First-principles data

When the reaction O-H* + SnBr4 → O-SnBr3* + HBr (first ligand exchange) on α-cristobalite SiO₂(101) with a single-silanol surface concentration of 4.9 × 10¹⁴ cm⁻² (lateral cell size 1.63 nm²) is calculated with r2SCAN+rVV10, the highest occupied orbital energy E_HOMO of the unreacted slab (vacuum level at zero) is -8.31 eV, the vacuum-referenced LUMO level of the slab prior to the reaction is -1.60 eV, the E_HOMO (slab, vs. vacuum, after reaction, any gas product removed) is -7.98 eV and the post-reaction slab LUMO (vs. vacuum, any volatile product removed) is -3.96 eV.
When WF6 adsorbed on chlorinated α-Al2O3(0001), with 5.1 terminal Cl and 5.1 bridging OH per nm² (coverage 0.73 per nm², intact) is calculated with r2SCAN+rVV10 (remark: at best metastable, as a reacted form is lower in r2SCAN+rVV10), the E_def,surf is 0.16 eV, the ΔE_def of the adsorbate is 0.02 eV, the interaction energy between the distorted adsorbate and distorted surface is -0.44 eV and the nonlocal vdW term of the adsorption energy is -0.27 eV.
When Tc on Si's site in β-Si3N4 (space group P63/m) (net spin 0 μB at charge -3 and 1 μB at charge -4, in a metastable form at charge -4) is calculated with DD-r2SCAN (remark: one charge is never the lowest (negative U); an unsure charge correction; such barriers missed their lab check, and real ones can be far lower), the classical electron capture barrier at charge -3 from the configuration coordinate diagram is 0.05 eV and the Marcus barrier for electron capture in charge state -3 is 0.05 eV.
We ran PBEsol on HSE06 geometries on Ca on Hf's site in monoclinic HfO2 (space group P21/c) (charge -1, spin 1/2, about C1 symmetry, nucleus: Hf with 7 O at 2.04 to 2.22 Å, 2.2 Å from the atom with the most spin) (remark: this charge is never the stable one; the isotropic part lacks core polarization) and found that its A_iso(¹⁷⁷Hf) is -12.0 MHz and its axial part (A∥ − A_iso)/2 of the ¹⁷⁷Hf hyperfine tensor is -0.39 MHz.
When a Fᵢ center in Ta₄N₃ (space group I4/mmm) (in equilibrium with F₂ at 1 bar, compound phases excluded) is calculated with PBEsol on rescaled r2SCAN geometries (remark: not checked against measurements), the log10 of the equilibrium concentration of dissolved F in atoms per host atom at 100 °C is -5.3, the log10 of the equilibrium concentration of dissolved F in atoms per host atom at 400 °C is -4.9 and the log10 of the equilibrium concentration of dissolved F in atoms per host atom at 800 °C is -4.6.
When an O atom (neighbours Ga at 1.84 Å (which has 4 O), Ga at 1.96 Å (5 O), In at 2.11 Å (5 O)) in amorphous phase of In-Ga-Zn-O with 1:4:1 cation stoichiometry (pristine, quenched model 3, 1 eV broadening, energies calibrated against the measured ZnO peak) is calculated with r2SCAN with half a core hole (remark: such values missed their lab check; a learned potential made the glass), the X-ray absorption onset E_onset at the O K edge (0.25 Mb criterion) is 532.24 eV, the O K-edge XAS centroid (528–548 eV) is 539.09 eV, the 1st peak energy in O K-XANES (of 2 peaks) is 534.3 eV and the O K-edge XAS peak position (peak 2 of 2) is 538.8 eV.
We ran HSE06 on r2SCAN geometries on a Zn atom (neighbours O at 1.94, 1.99 and 2.04 Å; H at 1.64 Å; nearest metal Zn at 2.70 Å; 1.64 Å from the defect) at an O vacancy with one H 2.1 Å away (charge -1; as H on metal; the missing O was bonded to 2 Ga and 1 Zn; the metals nearest to the vacant site are Ga at 1.4 Å, Ga at 1.4 Å, Zn at 2.1 Å, In at 3.1 Å and Zn at 3.1 Å) in amorphous In-Ga-Zn oxide (In:Ga:Zn = 1:1:2) (remark: such values missed their lab check; a learned potential made the glass; metals trap two of the electrons, and in HSE06 such forms are almost never as stable as charge +1) and found that its ⁶⁷Zn NMR quadrupolar coupling parameter C_Q is -23.2 MHz and its quadrupole asymmetry parameter η is 0.47.
When Rh on Al's site in luzonite Ga3AlAs4 (space group P-43m) (an ordered alloy) is calculated with r2SCAN with HSE06 band edges (remark: less sure for a partly filled d or f shell; a charge may not be stable), the (-1/-2) thermodynamic transition level above the valence band edge is 1.62 eV and the (-1/-2) thermodynamic transition level below the conduction band edge is 0.05 eV.
When B penetration into Nb(110) (1.6 × 10¹⁴ B atoms/cm², migration from the most favorable site no deeper than 2.15 Å to the most favorable one 2.15–4.3 Å deep) is calculated with RPBE + harmonic transition-state theory on rescaled rev-vdW-DF2 geometries and vibrations (remark: not checked against measurements), the log10 k (k in s⁻¹) at 200 °C is -1.2, the log10 k (k in s⁻¹) at 300 °C is 1.3 and the log10 k (k in s⁻¹) at 400 °C is 3.0.
We ran HSE06 on Be on La's site in hexagonal La2O3 (space group P-3m1) (with the pure elements as reservoirs) (remark: a hybrid suits this metal reservoir poorly; not checked against measurements) and found that its E_form (EF at midgap) is 4.05 eV, its equilibrium charge state for a mid-gap Fermi level is -1 e, its formation energy (charge +3, Fermi level at VBM) is 2.42 eV, its formation energy (charge +2, Fermi level at VBM) is 2.90 eV, its formation energy (charge +1, Fermi level at VBM) is 3.83 eV and its formation energy (charge -1, Fermi level at VBM) is 6.66 eV.
We ran rev-vdW-DF2 on the reaction AlH3(N(CH3)3)* → AlH2(N(CH3)3)* + H* on Ir(111) precovered with 1.9 hfac per nm² (1.61 nm² cell, hfac: hexafluoroacetylacetonate) (remark: this method missed its lab check on clean surfaces' barriers; it may split as it lands) and found that its forward barrier Ea,fwd, referenced to the adsorbed reactant is 0.15 eV.
When a Cd_Pt center in platinum dialuminide (space group Fm3̄m) (chemical potentials bounded by the elemental phases or spontaneous vacancy formation, competing compounds not considered) is calculated with r2SCAN (remark: not checked against measurements), the Cd impurity formation energy in the Pt-rich limit, referenced to bulk Cd is 3.38 eV and the Cd impurity formation energy in the Al-rich limit, referenced to bulk Cd is 0.48 eV.
When the reaction AlCl* → Al* + Cl* on Al/Rh-terminated RhAl(110) precovered with 5.9 Cl per nm² (lateral cell area: 1.01 nm²) is calculated with harmonic transition-state theory on r2SCAN+rVV10//rev-vdW-DF2 (remark: the same calculation in rev-vdW-DF2 missed its lab check on clean surfaces' barriers; an adsorbed state may be short-lived; only an estimate, as no saddle converged), the log10 of the forward rate coefficient in s⁻¹ at 200 °C is -4.7, the log10 of the forward rate coefficient in s⁻¹ at 300 °C is -1.7, the log10 of the forward rate coefficient in s⁻¹ at 400 °C is 0.4 and the log₁₀(k_−1/s⁻¹), reverse step, per site with θ = 1 for each reacting adsorbate, T = 300 °C is 11.6.
When C trapped at a vacancy of Ti in TiN (space group Fm-3m) (C next to 1 N, host N displaced off the lattice sites) is calculated with PBEsol on rescaled r2SCAN geometries (remark: not checked against measurements), the binding energy Eb between the vacancy and the C interstitial (zero-point vibrations omitted, positive if binding is favourable) is 1.29 eV and the C–vacancy binding energy (relative to interstitial C, positive for attraction, with r2SCAN ZPE correction) is 1.26 eV.
We ran rev-vdW-DF2 on cleavage of SiH₃CH₃* into SiH₂CH₃* + H* on a NbSi₂(101̄2) slab terminated by Si and pre-covered by 7.8 CH₃ per nm² (lateral cell area: 1.53 nm²) (remark: this method missed its lab check on clean surfaces' barriers; the surface itself rearranges; the layer rearranges into a higher form than its reference, and a lower one may exist; an adsorbed state may be short-lived; the barrier may be far too high, as the path may not begin at the reactant's lowest pose; may include a further rebuilding of the surface) and found that its reverse activation energy relative to the separately adsorbed products is 0.62 eV.
When the Al_Ga–Fe_Ga center in wurtzite gallium(III) nitride (N↑ − N↓ equivalent to 5 μB at q = 0 and 4 μB at q = -1) is calculated with HSE06 + one-dimensional multiphonon theory (remark: such values missed their lab check badly, and real capture can be far faster), the σn(T = 300 K) for direct multiphonon capture of an electron at a defect of charge 0 is 3.7e-17 cm², the σn(T = 150 K) for direct multiphonon capture of an electron at a defect of charge 0 is 5.5e-17 cm², the σn(T = 450 K) for direct multiphonon capture of an electron at a defect of charge 0 is 2.8e-17 cm², the direct multiphonon rate coefficient for electron capture at T = 300 K into the defect with initial charge q = 0 is 9.6e-10 cm³/s and the thermal activation energy of σn near 300 K, electron capture at q = 0 is -0.02 eV.